Simulation summary

[HSE06] wurtzite aluminum nitride (P6₃mc, No. 186), magnesium–vacancy complex (Mg_{Al}–V_{N}), charge -1, spin 1/2, about Cs symmetry, nucleus: Al with 4 N at 1.88 to 1.89 Å, 3.04 Å from the atom with the most spin (remark: the isotropic part lacks core polarization): isotropic ²⁷Al HFCC = 17.6 MHz, ²⁷Al dipolar hyperfine coupling b (A_∥ = a_iso + 2b) = 1.45 MHz
[DD-PBE0 on HSE06 geometries] alpha-alumina (R-3c, No. 167), silicon–oxygen complex (Si_{Al}–Oᵢ), charge 0, spin 1/2, about C1 symmetry, nucleus: Al with 6 O at 1.83 to 2.06 Å, 2.31 Å from the atom with the most spin (remark: this charge is never the stable one; the isotropic part lacks core polarization): isotropic ²⁷Al HFCC = -22.0 MHz, ²⁷Al dipolar hyperfine coupling b (A_∥ = a_iso + 2b) = 0.83 MHz